{"formula": "CoPt3", "sg": "Pm-3m", "case": "+3.6% shear strain between [110] and [001]", "xc": "hybrid DFT (HSE06)", "lowest Γ-point phonon frequency excluding acoustic modes (imaginary reported as negative) [cm⁻¹]": 109.6}
{"formula": "Ta4InC2P", "sg": "P-6m2", "xc": "hybrid DFT (HSE06)", "incompressibility [GPa]": 213}
{"formula": "InGaO3 (indium gallium oxide)", "sg": "Cmc21", "xc": "r2SCAN+D3(BJ)", "remark": "without LO-TO splitting", "highest-frequency Γ mode without LO–TO splitting [cm⁻¹]": 725}
{"formula": "Ge4RuP4", "sg": "P1", "case": "biaxial ε∥ = +1.5%, (001) plane", "xc": "DFT-PBEsol", "strain energy per atom [meV atom⁻¹]": 5.324, "average in-plane stress (tensile positive) [GPa]": 3.118}
{"formula": "SrCu2SiS3Se", "sg": "P1", "xc": "hybrid DFT (HSE06)", "computed minimum vertical band gap [eV]": 2.604}
{"formula": "K3GeSe3", "sg": "C2/m", "case": "(010)-plane biaxial strain: -3.6%, cell clamped out of plane", "xc": "hybrid DFT (HSE06)", "computed minimum vertical band gap [eV]": 2.984}
{"formula": "YVN2 (yttrium vanadium nitride)", "sg": "P63/mmc", "case": "cell parameters taken from YNbN2", "xc": "DFT (r2SCAN)", "remark": "doubtful: the gap is so narrow that the bands may be crossed or inverted", "computed minimum vertical band gap [eV]": 0.438}
{"formula": "Ti-Pd-Ag compound Ti6PdAg", "sg": "Pm-3", "xc": "DFT-PBEsol", "volume per atom [Å^3/atom]": 15.9}
{"formula": "La-Pt-Al compound LaPt4Al3", "sg": "R-3m", "case": "biaxial ε∥ = +0.75%, (11-20) plane", "xc": "DFT-PBEsol", "density of states within about 0.2 eV of the Fermi energy [states/eV per atom]": 0.285, "strain energy per atom [meV atom⁻¹]": 1.264, "average in-plane stress (tensile positive) [GPa]": 1.545}
{"formula": "Mg4SSeTe2", "sg": "R3m", "xc": "DFT (r2SCAN)", "density ρ [g/cm3]": 3.330, "average nearest-neighbor distance [Å]": 2.602, "a-axis length [Å]": 4.330, "unit-cell parameter c [Å]": 42.70, "average distance from the Mg site to its 4 nearest neighbors [Å]": 2.662}
{"formula": "KSrBiBr6", "sg": "P312", "xc": "CAM-B3LYP", "elastic stiffness constant C33 [GPa]": 10.27, "elastic stiffness constant C44 [GPa]": 4.55, "VRH Poisson's ratio": 0.312, "longitudinal acoustic velocity (polycrystalline average) [km/s]": 2.152, "aggregate shear-wave velocity VS [km/s]": 1.124, "ΘD (elastic) [K]": 108.7}
{"formula": "V-Pd compound VPd2", "sg": "Immm", "xc": "DFT (r2SCAN)", "computed bandgap energy [eV]": 0.00}